| crystal | space group | system | method | remark | result | expt. |
|---|---|---|---|---|---|---|
| ScAgTe2 | P2/m | - | WC | - | calculated smallest direct gap 0.605 eV | - |
| V3AgS6 | R-3 | - | DFT-HSE06 | - | density of states N(E) averaged over approximately E_F ± 0.2 eV 0.421 states/eV per atom | - |
| Nb3MoN4 | P-6m2 | C substituting for N (next to 6 Nb), 25% C | TPSS | - | density of states N(E) averaged over approximately E_F ± 0.4 eV 0.343 states/eV per atom | - |
| Pd9Au2Ag | P4/mmm | In substituting for Au, 12.5% In | DFT-r2SCAN | - | density of states N(E) averaged over approximately E_F ± 0.4 eV 1.060 states/eV per atom | - |
| MgTaIr2 | #123 | (110)-oriented surface, t_film = 4.2 Å | DFT-PBEsol | - | density of states N(E) averaged over approximately E_F ± 0.2 eV 0.640 states/eV per atom | - |
| BaN3Br | #11 | - | DFT-HSE06 | - | average distance from Br to its 16 nearest neighbors 3.568 angstrom | - |
| Sc4Pt2AuAg | #166 | (11-20)-oriented surface, t_film = 7.0 Å | DFT-PBEsol | - | specific surface energy 1.27 J m-2 | - |
| MgRhPdZn | #216 | substitutional indium impurity at the magnesium site, 1 out of 8 | DFT-PBEsol | doubtful | substitution energy E_sub 0.10 eV | - |
| HfNbSnS6 | #149 | two-dimensional crystal, 2-layer-thick film | r²SCAN+D3(BJ) | - | workfunction 5.81 eV | - |
| Ca2MgCu4Si3 | #115 | substitutional antimony impurity at the silicon site (4-fold site), 1 out of 12 | r²SCAN-L | - | density of states N(E) averaged over approximately E_F ± 0.4 eV 0.390 states/eV per atom | - |
| PdSn2 | #225 | neutral missing tin atom, 24 atoms per supercell | DFT-r2SCAN | - | mean radial displacement of the defect's first coordination shell (positive outward) 0.077 angstrom; maximum change in position of a host atom 0.119 angstrom | - |
| YSc2Al | #99 | (110)-oriented surface, t_film = 11.7 Å | DFT-PBEsol | - | workfunction 3.16 eV | - |
| HfZr4NbN6 | #156 | neutral missing zirconium atom (site 2 of 4), 36 atoms per supercell | DFT-r2SCAN | - | density of states N(E) averaged over approximately E_F ± 0.4 eV 0.297 states/eV per atom | - |
| MgTiCu4 | F-43m | - | DFT-r2SCAN | - | unit cell dimension a 6.875 angstrom | - |
| Mo2STe3 | C2/m | sheet, 4 layers | DFT-HSE06 | - | calculated band gap E_g 1.01 eV | - |
| chalcopyrite CuGaS2 | I-42d | - | M06-HF | - | absorption edge at α = 10 μm⁻¹ 8.334 eV; optical reflectance for 589 nm light 11.08 %; refractive index at a wavelength of 589 nm 1.998; extinction coefficient at 589 nm 0.000; refractive index at a wavelength of 193 nm 2.228; extinction coefficient at 193 nm 0.000 | refractive index = 2.67 (chalcopyrite) |
| ScPd5In2 | #139 | neutral indium-on-scandium antisite, 32 atoms per supercell | DFT-r2SCAN | - | mean radial displacement of the defect's first coordination shell (positive outward) 0.011 angstrom; maximum change in position of a host atom 0.054 angstrom | - |
| In8MgSe7 | #8 | intermediate defect pair | DFT-HSE06 | - | calculated energy gap between occupied and unoccupied states 0.000 eV | - |
| Sc2HfIn | P4/mmm | (110) surface, 4.6 Å film | DFT (LDA) | - | workfunction 3.28 eV | - |
| Cu3Al | P63/mmc | - | WC | - | calculated band gap E_g 0.00 eV | - |
| YRh3P | #107 | (100)-oriented surface, t_film = 7.9 Å | PET-OMAD-S (machine-learned potential) | - | specific surface energy 1.76 J m-2 | - |
| BaAlSiH | #156 | - | DFT-PBEsol | - | absorption edge at α = 10 μm⁻¹ 1.305 eV; optical reflectance for 589 nm light 50.06 %; refractive index at a wavelength of 589 nm 4.703; extinction coefficient at 589 nm 2.269; refractive index at a wavelength of 193 nm 1.106; extinction coefficient at 193 nm 1.811 | - |
| Hf2ZrSnS8 | C2/m | sheet, 3 layers | r²SCAN+D3(BJ) | - | nearest-neighbor distance averaged over all atoms 2.540 angstrom; z_max − z_min of the atomic positions 14.82 angstrom; average layer spacing d_avg 5.909 angstrom | - |
| SrPdSi | #198 | (001)-oriented surface, t_film = 13.0 Å | DFT (LDA) | - | density of states N(E) averaged over approximately E_F ± 0.2 eV 0.514 states/eV per atom | - |
| BaOsFeO6 | #149 | (11-20)-oriented surface, t_film = 7.6 Å | DFT-r2SCAN | - | calculated band gap E_g 0.15 eV | - |
| BaPd2Ge | P63/mmc | (11-20) surface, 4.4 Å film | DFT-PBEsol | doubtful | density of states N(E) averaged over approximately E_F ± 0.2 eV 0.362 states/eV per atom | - |
| Hf2Ti2NiPd | Pmn21 | - | DFT-PBEsol | - | enthalpy of formation -0.36 eV/atom | - |
| Zr2TaGe2 | #127 | - | DFT-HSE06 | - | enthalpy of formation -0.85 eV/atom | - |
| Zr3CrAl2C2 | P3m1 | - | DFT-r2SCAN | - | density of states N(E) averaged over approximately E_F ± 0.4 eV 0.383 states/eV per atom; spin polarization around the Fermi energy 10.56 %; maximum local spin moment 2.167 μ_B | - |
| RuO2 | P42/mnm | - | DFT (LDA) | - | density of states N(E) averaged over approximately E_F ± 0.4 eV 0.723 states/eV per atom | - |
| Ga6Te2Se3S | #8 | two-dimensional crystal, 2-layer-thick film | PBEsol+D3(BJ) | - | CBM effective mass 0.25 m0 | - |
| CaZn2P2 | #164 | (10-11)-oriented surface, t_film = 6.1 Å | HSE06@PBE | - | calculated band gap E_g 1.76 eV | - |